DFT results

We ran r2SCAN+rVV10 on the reaction O-H* + MoF6 → O-MoF5* + HF at a full inhibitor layer of trimethoxy(propyl)silane (bound by Si(nPr)(OMe)3 + H* → SiC5H13O2* + CH4O; 2.8 per nm²) on amorphous SiO₂ film surface with an areal OH density of 4.1/nm² (1.45 nm² cell) (remark: not checked against measurements; one patch of a glass that a learned potential made; the slab has a lower form) and found that its apparent activation energy relative to the separated reactants is 1.70 eV, its activation barrier from the adsorbed state is 2.03 eV, its reaction energy before product desorption, relative to the separated reactants is 1.47 eV and its reaction energy to the fully separated products, referenced to the separated reactants is 1.16 eV.